DFT results

According to vdW-DF-C09, a neutral oxygen-site vacancy (V$_\text{O}$) (site 2 of 6) in GaInZn$_{3}$O$_{6}$ (space group R3m) (calculated in a cell of 33 atoms) has a theoretical widest gap near the Fermi level of 0.429 eV and a theoretical gap between filled and empty levels of 0.429 eV. In experiments on GaInZn3O6 (amorphous), the optical gap is 2.95 eV (298 K, nominal target composition, film Zn content differs, Tauc plot).
According to GGA-PBEsol, the (100) facet of FeNi$_{3}$ (space group I4/mmm) (film thickness 7.0 Å) has a magnetic moment of 1.2 μB/atom.